Simulation summary

compound & system & theory & remark & result \\
\hline
ligand-loss step Sc(cyclo[C(CH2)CHCHCHCH])(ad) → cyclo[C(CH2)CHCHCHCH](ad) + Sc(ad) on the Al/Sc-terminated (111) facet of Al3Sc & - & rev-vdW-DF2 & this method missed its lab check; a much lower path may exist; DFT didn't follow the whole path & forward activation barrier from the adsorbed reactant 1.93 eV \\
reaction Al(N(CH3)2)2(Cp)* → Al(N(CH3)2)(Cp)* + N(CH3)2* on Al-terminated Al3Ta(110) & - & optB88-vdW//rev-vdW-DF2 & the same calculation in rev-vdW-DF2 missed its lab check & forward activation barrier from the adsorbed reactant 0.60 eV; transition-state energy referenced to the vapour-phase reactant -2.47 eV \\
Si2H6* → SiH3SiH2* + H* on the Si/Ti-terminated C54-TiSi2(131) surface (lattice parameters a < b < c) & - & rev-vdW-DF2 & this method missed its lab check & forward activation barrier from the adsorbed reactant 0.01 eV; transition-state energy referenced to the vapour-phase reactant -1.70 eV \\
reaction RuO(tmm)* → Ru(tmm)* + O* on Ru(10-15) & tmm: trimethylenemethane & optB88-vdW//rev-vdW-DF2 & the same calculation in rev-vdW-DF2 missed its lab check & forward activation barrier from the adsorbed reactant 0.70 eV \\
reaction Rh(cod)* → Rh* + cod* on Rh(111) & cod: 1,5-cyclooctadiene & rev-vdW-DF2 & this method missed its lab check; a much lower path may exist; DFT didn't follow the whole path & forward activation barrier from the adsorbed reactant 1.46 eV \\
dissociation of adsorbed Ti(C2H5)(CH3)Cl2 into adsorbed Ti(CH3)Cl2 and C2H5 on the Al-terminated Al3Ti(110) surface & - & r2SCAN+rVV10//rev-vdW-DF2 & the same calculation in rev-vdW-DF2 missed its lab check & forward activation barrier from the adsorbed reactant 0.60 eV \\
elementary step CH3CH2CH2* + * → CH3CHCH2* + H* on Co(0001) & - & RPBE//rev-vdW-DF2 & - & forward activation barrier from the adsorbed reactant 0.25 eV \\
surface decomposition of SiHI2* to SiI2* + H* on the Si termination of NiSi2(111) & - & rev-vdW-DF2 & this method missed its lab check; a reactant or product has no intact minimum & forward activation barrier from the adsorbed reactant 0.66 eV \\
SiCl2CH3* → CH3* + SiCl2* on Ni/Si-terminated NiSi(111) & - & r2SCAN+rVV10//rev-vdW-DF2 & the same calculation in rev-vdW-DF2 missed its lab check & forward activation barrier from the adsorbed reactant 0.92 eV \\
reaction Mo(N(CH3)2)4* → Mo(N(CH3)2)3* + N(CH3)2* on Mo(110) precovered with 11.4 O per nm² & cell cross-section 1.75 nm^2 & optB88-vdW//rev-vdW-DF2 & the same calculation in rev-vdW-DF2 missed its lab check on clean surfaces' barriers; includes a transfer of charge that depends on the cell, and is probably overstated; an adsorbed state may be short-lived; it may split as it lands; the layer has a lower arrangement that the search missed; the saddle has no imaginary mode on a rigid slab; the layer rearranges into a higher form than its reference, and a lower one may exist; getting through the layer probably has a higher barrier & forward activation barrier from the adsorbed reactant 0.35 eV \\
elementary step CH4* + * → CH3* + H* on Ir(211) & - & r2SCAN+rVV10//rev-vdW-DF2 & the same calculation in rev-vdW-DF2 missed its lab check & forward activation barrier from the adsorbed reactant 0.22 eV; transition-state energy referenced to the vapour-phase reactant -0.14 eV \\
SiHF2(a) → SiF2(a) + H(a) on the (110) face of CsCl-prototype RuSi terminated by both Ru and Si & - & RPBE//rev-vdW-DF2 & - & forward activation barrier from the adsorbed reactant 0.52 eV \\
H loss from adsorbed CHCHCHCHCC to give CCHCHCHCC* and H* on β-Mo2N(001) with Mo/N termination & - & RPBE//rev-vdW-DF2 & - & forward activation barrier from the adsorbed reactant 0.51 eV \\
the reaction SiCl2SiCl3* → SiCl3* + SiCl2* on Si-terminated tetragonal MoSi2(112) & - & optB88-vdW//rev-vdW-DF2 & the same calculation in rev-vdW-DF2 missed its lab check; only an estimate, as no saddle converged & forward activation barrier from the adsorbed reactant 0.70 eV \\
reaction Ru(Me-amd)2(CO)2* → Ru(CH3NC(CH3)NCH2)(Me-amd)(CO)2* + H* on Al-terminated RuAl(100) & Me-amd: N,N'-dimethylacetamidinate & optB88-vdW//rev-vdW-DF2 & the same calculation in rev-vdW-DF2 missed its lab check & forward activation barrier from the adsorbed reactant 1.70 eV; transition-state energy referenced to the vapour-phase reactant -0.73 eV \\
Al(CH3CH(CH2)CH3)2Cl* → Al(CH3CH(CH2)CH3)Cl* + CH3CH(CH2)CH3* on the Al/Ni-terminated NiAl(110) surface & - & r2SCAN+rVV10//rev-vdW-DF2 & the same calculation in rev-vdW-DF2 missed its lab check & forward activation barrier from the adsorbed reactant 0.27 eV; transition-state energy referenced to the vapour-phase reactant -1.39 eV \\
CH3CHCH3(ads) → CH3CHCH2(ads) + H(ads) on Al-terminated γ-TiAl(110) & - & RPBE//rev-vdW-DF2 & - & forward activation barrier from the adsorbed reactant 1.13 eV \\
formation of ScI2* and I* from adsorbed ScI3 on (010)-oriented ScSi with Sc/Si surface termination (Miller indices for c < a < b) & - & r2SCAN+rVV10//rev-vdW-DF2 & the same calculation in rev-vdW-DF2 missed its lab check & forward activation barrier from the adsorbed reactant 0.64 eV; transition-state energy referenced to the vapour-phase reactant -3.79 eV \\
elementary step SiHF2* → SiF2* + H* on the Si-terminated (011) surface of MnP-type RhSi (axes b < a < c) & - & RPBE//rev-vdW-DF2 & - & forward activation barrier from the adsorbed reactant 0.26 eV \\
reaction Hacac* → acac* + H* on Al/Ir-terminated IrAl(110) & Hacac: acetylacetone (enol), acac: acetylacetonate & optB88-vdW//rev-vdW-DF2 & the same calculation in rev-vdW-DF2 missed its lab check & forward activation barrier from the adsorbed reactant 0.39 eV; transition-state energy referenced to the vapour-phase reactant -1.14 eV \\
CH3CH(CH3)CH3(ads) → CH3CH(CH2)CH3(ads) + H(ads) on RhAl(110) with mixed Al/Rh termination & - & optB88-vdW//rev-vdW-DF2 & the same calculation in rev-vdW-DF2 missed its lab check & forward activation barrier from the adsorbed reactant 1.04 eV; transition-state energy referenced to the vapour-phase reactant 0.47 eV \\
surface decomposition of SiHCl2* to SiHCl* + Cl* on the Si termination of CoSi2(111) & - & RPBE//rev-vdW-DF2 & - & forward activation barrier from the adsorbed reactant 0.24 eV \\
the reaction Ir(EtCp)(cod)* → Ir(EtCp)* + cod* on Si-terminated IrSi(011) (axes b < a < c) & cod: 1,5-cyclooctadiene & rev-vdW-DF2 & this method missed its lab check; the path may rise further; the barrier may be far too high, as the path may not begin at the reactant's lowest pose; only an estimate, as no saddle converged & forward activation barrier from the adsorbed reactant 0.75 eV; transition-state energy referenced to the vapour-phase reactant -0.63 eV \\
W(OH)_ads → WO_ads + H_ads on silicon-terminated tetragonal WSi2(112) & - & RPBE//rev-vdW-DF2 & the barrier may be too low, as DFT didn't follow the whole path & forward activation barrier from the adsorbed reactant 1.22 eV \\